Computed values

compound & space group & case & lab value & theory & remark & formation energy [eV/atom] \\
\hline
W$_3$GeSi$_5$ & Fmm2, No. 42 & - & - & MACE-MPA-0 (machine-learned potential) & - & -0.28 \\
cubic barium stannate & - & - & - & PBEsol & doubtful: it includes the strain energy of another functional's geometry & -2.26 \\
Hf$_2$TiSnS$_8$ & Cm, No. 8 & freestanding sheet, 1-layer & - & r2SCAN & doubtful: it includes the strain energy of another functional's geometry & -1.37 \\
AlBN$_2$ & Pmc2$_1$, No. 26 & - & - & PBEsol & - & -1.20 \\
BN (boron nitride) & Fmm2, No. 42 & freestanding sheet, 1-layer & - & LDA & doubtful: it includes the strain energy of another functional's geometry & -1.48 \\
In$_3$Sn & Fm$\bar{3}$m, No. 225 & - & - & PBE+D3 & - & 0.01 \\
Al$_3$BN$_4$ & - & freestanding sheet & - & MACE-MPA-0 (machine-learned potential) & - & -0.85 \\
HfTi$_2$N$_3$ & P$\bar{3}$m1, No. 164 & - & - & PBE & - & -1.72 \\
Li3AgCl3Br & I4mm & - & - & PBE & - & -1.43 \\
YVSi2 & Pmc21 & - & - & PBE & - & -0.40 \\
BaScGa$_8$ & C2/m, No. 12 & - & - & PBEsol & - & -0.36 \\
TaAsP & C2/m, No. 12 & - & - & PBEsol & - & -0.64 \\
YScIn2N4 & R3m & - & - & PBEsol & - & -0.90 \\
HfZr$_2$S$_3$ & R32, No. 155 & - & - & optB88-vdW & doubtful: it includes the strain energy of another functional's geometry & -1.86 \\
Al5In3Ga4Te2Se10 & - & sheet & - & r2SCAN & doubtful: it includes the strain energy of another functional's geometry & -0.67 \\
wurtzite magnesium oxide & - & - & MgO (Fm-3m): formation enthalpy = -601.23 kJ/mol (298 K, combustion calorimetry) & PBE & doubtful: it includes the strain energy of another functional's geometry & -2.45 \\